1. C₄H₆N₄O₄ (R3̄), at 4 gigapascals: DFT-LDA calculated band gap 2.60 eV
2. Ga₂Al₃P₅ (Cm), under uniaxial strain of -0.75% in the [100] direction: HSE calculated band gap 2.22 eV
3. Mg₂CdAs₂O₈ (P1̄), cell parameters taken from Mg₂CuAs₂O₈: MN12-SX calculated band gap 4.57 eV
4. HfTiPd₂Ni₂Al₂ (Pmn2₁): vdW-DF2 calculated band gap 0.00 eV
5. CuAg₅As₂S₈ (C2): GGA-PBEsol (remark: doubtful: the gap is so narrow that the bands may be crossed or inverted) calculated band gap 0.11 eV
6. Ti₃MoRu₃Co (P4mm), (100) in-plane biaxial strain of +3%, no out-of-plane cell relaxation: DFT-LDA calculated band gap 0.00 eV
7. SeO3 (P-421c), at 2 GPa: rev-vdW-DF2 calculated band gap 2.13 eV
8. C₆H₂B₂F₂Se₄ (P1̄): HSE06+D3(BJ) calculated band gap 3.88 eV
9. Ag₂InGaS₄ (I4̄2m): HSE calculated band gap 1.56 eV
10. wurtzite-stannite MgCu₂SiSe₄, under uniaxial strain of +1% in the [010] direction: mBJ calculated band gap 1.65 eV
11. C₄H₃N₃ (Pc), uniaxial strain ∥ [001]: +4.5%, transverse dimensions constant: DD-r²SCANH calculated band gap 7.45 eV
12. TiNiCu2 (P21/m), +0.5% biaxial strain in the (001) plane: r²SCAN calculated band gap 0.00 eV
13. BaSrZr₂O₆ (P4/mmm): PBE0@PBE (remark: doubtful: the cells may differ in a second way, such as a distortion that only some of them made, so their differences needn't come from the stated change) calculated band gap 5.84 eV
14. Fe₃As₂O₈ (P1̄): HSE calculated band gap 2.36 eV
15. C₂N₄O₄S₃ (C2/c), -2% isotropic strain within the (001) plane: HSE06+D3 calculated band gap 2.74 eV
16. Ta₃Pd (Cmmm), at 4 gigapascals: HSE calculated band gap 0.00 eV
17. Al₃Y₃AgCuZn (P6̄), cell parameters taken from Mg₃Y₃AgCuZn: mBEEF calculated band gap 0.00 eV
18. Hf7P3 (P63mc): HSEsol calculated band gap 0.00 eV
19. α-Mg, +1% isotropic strain within the (0001) plane: GGA-PBEsol calculated band gap 0.00 eV; vs expt.: unstrained Mg (hex, P63/mmc): band gap 0 eV (a metal, no gap)
20. AgNaIn₂Te₄ (Amm2): HSE calculated band gap 0.94 eV
21. PbMg5S4Se2 (P3m1): BEEF-vdW calculated band gap 1.47 eV
22. Mg₃Sn₄GeO₈ (Pm), at 6 gigapascals: rev-vdW-DF2 calculated band gap 0.62 eV
23. SrTiP₂O₈ (P3̄m1): GGA-PBEsol calculated band gap 2.29 eV; vs expt.: SrTiP2O8 (phase not stated): optical gap 3.6 eV (UV absorption edge, UV-Vis absorption)
24. NaLaTi2O6 (P4/mmm), +1.6% uniaxial strain along [110]: AM05 calculated band gap 1.84 eV